DFT results

With DFT-HSE06, we obtain for Ca incorporated on the Sn sublattice in tetragonal rutile tin dioxide (in its lowest form at each charge) (remark: the supercell may bias an open shell's anisotropy; not checked against measurements) a change in formation energy per unit tensile biaxial strain in the (001) plane for charge state -1 with the Fermi level at the valence band maximum of -195 meV/% and a rate of change of formation energy with axial tensile strain, stress applied along [100] only, charge -1, electron chemical potential at the valence band maximum of -41 meV/%.
With DD-r2SCAN, we obtain for a defect pair of B incorporated on the Si sublattice and N on the O site in sinoite (disilicon dinitride oxide) (in its lowest form at each charge) (remark: the supercell may bias an open shell's anisotropy; not checked against measurements) a biaxial strain coefficient of the formation energy, (001) plane, tensile strain positive, charge state q = 0 of 68 meV/% and a formation energy change per unit tensile strain under [100] uniaxial stress, defect charge 0 of 20 meV/%.